Simulation summary

YSc2N3 (C2/m) was studied in MACE-MPA-0+D3(BJ) (machine-learned potential), where its frequency of the lowest Γ-point optical mode (negative values denote imaginary frequencies) equals 173.8 cm^-1.
Within PBE+U, Gd2VC4 (Ibam) is found to have a highest spin magnetic moment among all atomic sites of 6.870 μ_B.
Within MS2, AgCuAl (I4mm) (remark: doubtful: it includes the strain energy of another functional's geometry) is found to have a formation energy from the elements of -0.13 eV/atom.
TiWAl4 (Amm2) was studied in r2SCAN, where its formation energy from the elements equals -0.24 eV/atom.
A 2D slab of InS was studied in PBEsol (remark: without LO-TO splitting), where its highest phonon wavenumber at q = 0 (without LO–TO splitting) equals 291 cm^-1.
Within LDA+U, Cd2SnMgO4 (P4mm) (remark: doubtful: the gap is so narrow that the bands may be inverted) is found to have a harmonic mean of the directional hole effective masses of 1.350 m₀.
MoC2 (I4/mmm) was studied in PBE, where its frequency of the lowest Γ-point optical mode (negative values denote imaginary frequencies) equals -75.50 cm^-1.
ScAlO3 (R3m) was studied in TPSS, where its harmonic mean of the directional hole effective masses equals 0.997 m₀.
CaF2-type CoSi2 was studied in AM05, where its N(E) within ~0.2 eV of EF equals 0.337 states/eV per atom and its average Fermi velocity equals 7.621 10⁵ m/s.
S (P3121) was studied in PBEsol, where its theoretical lowest direct bandgap equals 2.280 eV.
chalcopyrite BeSnAs2 (I-42d) (+0.5% uniaxial strain along [110]) was studied in PBEsol, where its average lateral strain equals -0.109 %.
Ba2SrTi3O9 (P-3m1) was studied in PBE, where its cell parameter a equals 5.664 Å, its cell parameter along the c axis equals 6.929 Å, its crystallographic density Dx equals 5.606 g cm⁻³ and its average nearest-neighbor distance equals 2.164 Å.
Within LDA, NbWSe2Te2 (P3m1) (ε_biax = -1% in the (0001) plane) is found to have a N(E) within ~0.2 eV of EF of 0.644 states/eV per atom, a strain-induced change in total energy of 3.011 meV atom⁻¹ and an average in-plane stress (σxx + σyy)/2 (tensile > 0) of -1.939 GPa.
Within vdW-DF2, Zn2Ta2O7 (C2/m) is found to have a theoretical lowest direct bandgap of 3.455 eV.
CuNbO3 (R-3c) (under 6 GPa) was studied in PET-OMAD-S (machine-learned potential), where its highest Gamma-point phonon wavenumber of the calculated cell equals 795.8 cm^-1.
Within r2SCAN, EuSn3 (P4/mmm) is found to have a volume of 26.9 Å³ per atom.